Calculated properties

| compound | symmetry | theory | volume [Å³/atom] |
|---|---|---|---|
| trigonal BaRu2O6 | No. 162 | DFT (r2SCAN) | 14.8 |